Compound	Case	Functional	Calculated band gap E$_g$ [eV]
C$_2$NZr$_3$	thin film exposing the (10$\bar{1}$0) face, approximately 8 Å thick, {211} in cubic notation, with oxygen replacing the outermost carbon	HSE06	0.0